Computed values

According to HSE06, the In-Si pair (In_Hf–Si_Hf) in monoclinic hafnium dioxide (charge 0, spin 1/2, about C1 symmetry, nucleus: Hf with 7 O at 2.05 to 2.23 Å, 3.1 Å from the atom with the most spin) (remark: a lower, rearranged state exists; the isotropic part lacks core polarization) has a smallest-magnitude principal value of the ¹⁷⁷Hf hyperfine tensor of -8.39 MHz, a hafnium-177 hyperfine interaction tensor eigenvalue with the middle absolute value of -8.52 MHz and a principal component of A(¹⁷⁷Hf) with the largest absolute value of -9.76 MHz.
At the HSE06 level, P on Si's site next to P on Si's site in HfSiO4 [I41/amd] (charge -1, spin 1/2, about C1 symmetry, nucleus: Hf with 8 O at 2.11 to 2.34 Å, 3.78 Å from the atom with the most spin) (remark: this charge is never the stable one; the isotropic part lacks core polarization) shows a smallest-magnitude principal value of the ¹⁷⁷Hf hyperfine tensor of 12.3 MHz, a hafnium-177 hyperfine interaction tensor eigenvalue with the middle absolute value of 12.4 MHz and a principal component of A(¹⁷⁷Hf) with the largest absolute value of 15.8 MHz.